First-principles data

| formula | symmetry | system | theory | remark | result |
|---|---|---|---|---|---|
| (101)-oriented alpha-cristobalite SiO2 with 4.9 Q3 Si-OH surface sites per nm² | - | band of the Si-O stretch of OH bonded to Hf and Si (one mode per cell) at the reacting site before the step O-HfCl3* + H2S → O-HfCl2(SH)* + HCl (earlier: HfCl4 binds at O-H and loses Cl as HCl), 1.6 nm² cell | rev-vdW-DF2 | not checked against measurements; less sure, as it couples to atoms that were held | integrated IR absorption intensity per cell, polarised along the surface normal 47 km/mol |
| amorphous InGaO_x (In/Ga = 2/1) | - | O atom (bonded to 2 In and 1 Ga; 1.77 Å from the defect) at interstitial H (charge -1; as a hydroxyl; nearest metals Ga at 2.3 Å, Ga at 2.4 Å, In at 2.6 Å, In at 2.8 Å and Ga at 3.0 Å) | r2SCAN meta-GGA | such values missed their lab check; a learned potential made the glass; it may ionize in a larger cell; metals trap two of the electrons, and in HSE06 such forms are almost never as stable as charge +1; includes a lasting rearrangement of the glass; the sign means little, as η is near 1 | C_Q(¹⁷O) 4.92 MHz; asymmetry parameter of the nuclear quadrupole interaction 0.99 |
| amorphous InZnO_x (In/Zn = 1/1) | - | O atom (bonded to 2 In and 1 Zn at 1.94 to 2.21 Å), defect-free, quenched sample 6 | r2SCAN meta-GGA | such values missed their lab check; a learned potential made the glass | C_Q(¹⁷O) 4.20 MHz; asymmetry parameter of the nuclear quadrupole interaction 0.51 |
| dissociation step *CH2NH → *CH2 + *NH on the (110) facet of CoSi2 terminated by both Co and Si | - | - | rev-vdW-DF2 | not checked against measurements | reaction energy with each species adsorbed separately -0.76 eV |
| interstitial O atom in the vicinity of the a-ZrO2/a-Al2O3 interface | - | 0.2 Å into the amorphous Al2O3 from interface 2, bonded to 1 Al + 1 O + 2 Zr at charge 0, bonded to 1 Al + 2 Zr at charge -2, Fermi level at the VBM of amorphous ZrO2, against O2 molecules | HSE06 hybrid DFT | one site in one model; not checked against measurements | E_f (q = 0) 0.74 eV; E_f (q = -1) 3.16 eV |
| a-InGaZnO4 model prepared by cooling at 3 K/ps | - | Zn atom (bonded to 4 O; 3.73 Å from the defect) at an O vacancy with one H 3.7 Å away (charge -1; as H on metal; the missing O was bonded to 1 In, 1 Ga and 2 Zn; the metals nearest to the vacant site are Ga at 1.2 Å, Ga at 1.7 Å, Ga at 2.8 Å, Zn at 3.0 Å and In at 3.3 Å) | HSE06 on r²SCAN geometries | such values missed their lab check; a learned potential made the glass; it may ionize in a larger cell; metals trap two of the electrons, and in HSE06 such forms are almost never as stable as charge +1 | C_Q(⁶⁷Zn) -22.7 MHz |
| θ-Al2O3 | - | Pt interstitial migration, path: the lowest for long-range travel along one line, charge +2 | r2SCAN meta-GGA | a rival form or path lies close; it may have changed its form; not checked against measurements | diffusion barrier at -2% equibiaxial strain in the (001) plane 0.818 eV |
| Nb | Im-3m | vacancy-mediated migration of Sc, on Nb's site, paired with a vacancy of Nb | optB86b-vdW on r²SCAN geometries | not checked against measurements | Em (3D) 0.67 eV; highest transition-state energy among the impurity hops, referenced to the ground-state impurity–vacancy complex 0.25 eV; solute–vacancy binding energy (positive = attractive) 0.49 eV |
| amorphous indium gallium zinc oxide with an atomic ratio of In:Ga:Zn = 1:4:1 | - | O atom (bonded to 2 Ga and 2 Zn; to 1 Ga and 2 Zn without the defect; 3.89 Å from the defect) at an O vacancy (charge +2; the missing O was bonded to 1 In, 1 Ga and 1 Zn; nearest metals Ga at 2.0 Å, Zn at 2.3 Å, In at 2.8 Å, Ga at 3.1 Å and Zn at 3.1 Å) | r2SCAN meta-GGA | not checked against measurements; a learned potential made the glass; includes a lasting rearrangement of the glass; without the cell's charged background, about 0.2 eV higher per unit of positive charge; with the core hole its sign may differ | ΔEB(O 1s, initial state) with respect to the pristine-film O average -0.17 eV; O 1s binding energy shift without final-state effects, relative to the same atom in the absence of the defect 0.20 eV |
| clean NiSi(010) (Pnma setting, b the shortest axis) | - | C atom (bonded to 3 C and O) of intact adsorbed tBuOH, coverage 0.89 per nm² | r²SCAN ΔSCF on r²SCAN+rVV10 geometries | its lab check passed, but had no case like this; the thin slab distorts; the surface is metastable, as it has a lower form | BE(C 1s) relative to the Fermi edge with single-line experimental calibration 287.41 eV |
| one Nb atom on free-standing monolayer 1H-MoS2 with Re in place of one Mo | - | - | HSE06+rVV10 on r²SCAN+rVV10 geometries | the same calculation in r2SCAN+rVV10 missed its lab check; a lower state that displaces an atom of the sheet isn't counted | binding energy at the most stable site, relative to the free atom (positive = bound) 4.82 eV; energy of the lowest-energy site referenced to the adatom on the pristine sheet -2.13 eV |
| Re | P6_3/mmc | C interstitial migration, in the fastest direction, within the (001) plane, under 1 bar each of CH4 and H2, as if the solution stayed dilute and no compound formed | RPBE + harmonic transition-state theory on rescaled r²SCAN geometries and vibrations | the same calculation in r2SCAN missed its lab check on diffusivities | common logarithm of the permeability coefficient in atoms per metre per second at 100 °C -21.0; common logarithm of the permeability coefficient in atoms per metre per second at 400 °C 0.9 |
| CH2C(CH)N adsorbed on Al/Cu-terminated η2-CuAl(001) (axes b < c < a) | - | - | rev-vdW-DF2 | this method missed its lab check; the surface itself rearranges | formation energy E_f with respect to gaseous CH4, NH3 and H2 3.51 eV |
| near-interface Si-O bond (regular, non-defective) in the SiO2/Si0.75Ge0.25(001) stack, Si0.75Ge0.25 strained to Si | - | 0.6 Å into the Si0.75Ge0.25 from interface 1, total charge 0, reaction: Si-O + NH3 → Si-NH2 + H-O | r2SCAN meta-GGA | one path at one site in one model; the bonds that change differ from those named; not checked against measurements | formation energy of the initial state from the neutral site and gas-phase NH3 0.30 eV; transition-state energy relative to the isolated neutral site and gas-phase NH3 2.15 eV; final-state energy relative to the isolated neutral site and gas-phase NH3 1.91 eV |
| monoclinic ZrO2 | - | Ti incorporated on the Zr sublattice adjacent to N incorporated on the O sublattice (Ti_{Zr}–N_{O}), in its lowest form at each charge | DD-r²SCAN | its two charges lie on unlike sites or axes; not checked against measurements | transition level (-/2+) above Ev 2.37 eV; rate of change with pressure of ET − EV for the (+2/-1) level 2 meV/GPa; shift per unit pressure of the (+2/-1) trap depth measured from the conduction band edge, EC − ET 0 meV/GPa |
| amorphous In2O3 | - | In atom (bonded to 5 O; 2.71 Å from the defect) at interstitial H (charge +1; as a hydroxyl; nearest metals In at 2.6 Å, In at 2.7 Å, In at 2.7 Å, In at 2.9 Å and In at 2.9 Å) | LAK on r²SCAN geometries | such values missed their lab check, which had only other elements; a learned potential made the glass | ¹¹⁵In C_Q 158 MHz |
| AlSb (F-43m) at 6.25% S occupancy of the Sb site (1.1×10²¹ S atoms per cm³) | - | periodic array of neutral dopants, at the undoped r2SCAN+rVV10 lattice | r2SCAN meta-GGA | not checked against measurements | average linear lattice strain if the cell were allowed to relax -0.606 %; dopant-induced linear strain normalized to dopant density -5.66 Å3; calculated band gap change due to dopant-induced lattice strain alone -0.025 eV |
| amorphous GaZnO_x (Ga/Zn = 5/1) | - | O atom (bonded to 3 Ga at 1.82 to 1.95 Å), defect-free, quenched sample 7 | HSE06 on r²SCAN geometries | such values missed their lab check; a learned potential made the glass | C_Q(¹⁷O) 4.71 MHz |
| H out-diffusion at the N-terminated ε-TaN(10-11) surface | - | 1.2 H atoms/nm², from its most stable site 2.15 to 4.3 Å deep to that up to 2.15 Å deep | BEEF-vdW on rescaled rev-vdW-DF2 geometries | not checked against measurements; the saddle leads to a state with a displaced host atom; not the effective barrier, as the route passes a lower minimum that would trap the atom | energy of the saddle point relative to the starting site, without zero-point energy 0.98 eV |
| Ge4SeS3 | P-1 | W incorporated on the Ge sublattice (W_{Ge}), an ordered alloy, on the 2i site with 3 S neighbours at a mean 2.44 Å | G0W0 from r²SCAN + r²SCAN+rVV10 relaxation energies | spin-orbit coupling matters here, and is left out; less sure for a partly filled d or f shell; not converged with the cell's size; not checked against measurements | double acceptor level (2-/-) above Ev 1.31 eV |
| rhombohedral LaAlO3 | - | La monovacancy adjacent to Hf incorporated on the Al sublattice (V_{La}–Hf_{Al}), in its lowest form at each charge | HSEsol | not checked against measurements | double acceptor level (2-/-) above Ev 0.63 eV |
| reaction MoBr4(g) + 4 SiH3Cl(g) → MoSi2(s) + SiBr4(g) + SiCl4(g) + 6 H2(g) | - | - | ωB97M-V with measured sublimation enthalpies and rev-vdW-DF2's formation energy of the solid | this method missed its lab check | enthalpy of reaction at 298 K -5.15 eV |
| amorphous In-Ga oxide (In:Ga = 1:2) | - | O atom (of those within 4 Å) whose 1s level changes most at an O vacancy (charge 0) | r²SCAN with a full core hole | such values missed their lab check; a learned potential made the glass; some sites may ionize in a larger cell; some sites include a lasting rearrangement of the glass | mean O K-edge XAS centroid shift over 33 sites, relative to the same atom in the defect-free structure -0.04 eV; O K-edge XAS center-of-mass shift relative to the same atom with no defect (bottom of the range over 33 sites) -0.50 eV; shift in the centre of gravity of the O K-edge absorption with respect to the same atom in the absence of the defect, maximum across 33 sites 0.45 eV; site-to-site variation in the centroid shift of the oxygen K-edge absorption spectrum (1σ, 33 sites) 0.24 eV; O K-edge XANES centre-of-gravity shift relative to the defect-free host at the same atom, averaged over the 4 sites coordinated by 3 Ga -0.04 eV; defect-induced shift of the O K-edge XANES centroid for the same atom (mean of the 9 sites with 2 In + 1 Ga coordination) 0.08 eV |
| clean (110) facet of NiAl | - | ordered monolayer of the amine C10H6F17N (R-NH2 → RNH2*, R = 1H,1H,2H,2H-perfluorodecyl), 2.47 molecules per nm², 2 per cell | BEEF-vdW on rev-vdW-DF2 geometries | not checked against measurements | ΔE_rxn per molecule (vs uncoated surface + gas, negative if favourable) -1.52 eV; bare-surface work function Φ0 4.89 eV |
| reaction 13/2 [AlH(CH3)2]2(g) + [NiCl2]2(g) → Ni2Al3(s) + 6 Al(CH3)3(g) + 4 Al(CH3)2Cl(g) + 13/2 H2(g) | - | - | ωB97M-V with measured sublimation enthalpies and rev-vdW-DF2's formation energy of the solid | this method missed its lab check | enthalpy of reaction at 298 K -5.09 eV |
| 2H-MoS2 (space group P63/mmc) with Si replacing 2.08% of the S atoms (7.7×10²⁰ cm⁻³) | - | bulk layered crystal, periodic array of neutral dopants, at the undoped r2SCAN+rVV10 lattice, no spin-orbit coupling | r²SCAN on r²SCAN+rVV10 geometries | not checked against measurements | unfolded valence-band group velocity relative to the undoped host at the one-hole-per-dopant Fermi level 0.73; spectral weight kept by the valence band after unfolding, at the nominal EF for one hole per dopant 65 %; atom-projected Si fraction of the valence band at EF for a hole density equal to the dopant density 3.9 %; pre-doping valence-band weight on the substituted host atom at the energy reached by one hole per dopant 0.7 % |
| gas-phase ion-pair formation e⁻ + LaCl2(NHtBu) → LaCl(NHtBu)⁺ + Cl⁻ + e⁻ | - | - | CCSD(T)//ωB97X-D3(BJ) | not checked against measurements | thermochemical threshold at 0 K 6.86 eV |
| unsaturated Ga bond with As_2O back-bonds near the interface of Al2O3 on cation-terminated In0.5Ga0.5As(001) | - | 0.5 Å into the In0.5Ga0.5As from interface 1, the upper cation-terminated (001) face of In0.5Ga0.5As against Al2O3, total charge 0, reaction: among the atoms of Ga• + HCl, a step that breaks As-In, In-O, O-Al and Cl-H and forms In-O, In-Cl, Ga-H and Al-O | r²SCAN+rVV10 | one path at one site in one model; a more direct path may be much lower; an end point may not be fully relaxed; not checked against measurements | energy of the transition state relative to the final state 0.51 eV |
| amorphous indium gallium zinc oxide with an atomic ratio of In:Ga:Zn = 2:1:3 | - | O atom (bonded to 1 In and 2 Zn; 2.86 Å from the defect) at interstitial H (charge -1; as H on metal; nearest metals Zn at 1.7 Å, In at 1.8 Å, Zn at 2.7 Å, Zn at 2.8 Å and Zn at 3.0 Å) | HSE06 on r²SCAN geometries | such values missed their lab check; a learned potential made the glass; usually not the lowest form at this charge; includes a lasting rearrangement of the glass | C_Q(¹⁷O) 3.85 MHz |
| monoclinic HfO2 | - | S incorporated on the O sublattice adjacent to La incorporated on the Hf sublattice (S_{O}–La_{Hf}), in its lowest form at each charge | HSE06 hybrid DFT | not checked against measurements | relaxation volume at charge -1, Fermi level at the top of the valence band 16.5 Å3; relaxation volume of the defect with charge -1, electron chemical potential at the CBM 16.4 Å3; slope of defect formation energy vs. (001) biaxial tensile strain, charge state -1, Fermi level at VBM -546 meV/%; dE_f/dε (uniaxial stress ∥ [100], tensile ε > 0, q = -1, EF = E_VBM) -116 meV/% |
| α-quartz GeO2 | P3121 | Hf on Ge's site next to Si on Ge's site, charge +1, spin 1/2, about C1 symmetry, nucleus: Ge with 4 O at 1.73 to 1.76 Å, 3.48 Å from the atom with the most spin | PBEsol on HSE06 geometries | HSE06, which gave the structure, may spread the hole too far; the isotropic part lacks core polarization | isotropic hyperfine coupling A_iso of the ⁷³Ge nucleus 2.79 MHz; ⁷³Ge dipolar hyperfine constant T (A∥ = a_iso + 2T) -0.10 MHz |
| TiN(111), with a full layer of NH in the places of the next N | - | S atom (in F4S, which has no bond to the surface; bonded to 4 F) of reacted SF6 (split into F4S (with no bond to the surface) and 2 × F (on Ti)), coverage 1.08 per nm² | r²SCAN ΔSCF on r²SCAN+rVV10 geometries | not checked against measurements; an idealized termination; other products may be lower | sulfur 2p3/2 chemical shift (initial-state part, relative to sulfur bonded to 6 F in SF6 vapour, after adding the work function of the surface without adsorbates) -5.15 eV |